crystal  space group  case  theory  remark  scalar surface stress ½ Tr f (positive if tensile) [N/m]
Nd2NCl3  Pbcn  (100) slab, terminated by Cl over Nd  r2SCAN  4f levels left out  0.8